According to PBEsol, Al₆Co₄NiRh (Imm2, #44) has a mean separation ⟨d⟩ between cobalt and its 8 closest neighbors of 2.471 angstrom.